Simulation summary

formula; symmetry; system; theory; DMFT plasma frequency from the optical conductivity below 0.5 eV [eV]
τ-MnAl; P4/mmm; double counting: fixed, bands: r2scan, kelvin: 600, wavelength: 5000; r²SCAN+DMFT at 600 K with a fixed double counting, paramagnetic, from the conductivity under 0.5 eV; 3.83
OsO2; P42/mnm; double counting: following, kelvin: 600, wavelength: 633; r²SCAN+DMFT at 600 K with no U on the anions, paramagnetic, from the conductivity under 0.5 eV; 3.94
Fe2Pt3; Fdd2; -; r²SCAN+DMFT at 600 K with a fixed double counting, paramagnetic, from the conductivity under 0.5 eV; 4.83
BaLaNbVO6; P-42_1m; double counting: fixed, kelvin: 600, wavelength: 555; r²SCAN+DMFT at 600 K with no U on the anions and a fixed double counting, paramagnetic, from the conductivity under 0.5 eV; 1.82
BaCo2Ge2; I4/mmm; double counting: fixed, bands: r2scan, kelvin: 600, wavelength: 5000; r²SCAN+DMFT at 600 K with a fixed double counting, paramagnetic, from the conductivity under 0.5 eV; 3.26
Fe3Ga2Te3; P-3m1; double counting: fixed, bands: r2scan, kelvin: 600, wavelength: 5000; r²SCAN+DMFT at 600 K with no U on the anions and a fixed double counting, paramagnetic, from the conductivity under 0.5 eV; 2.25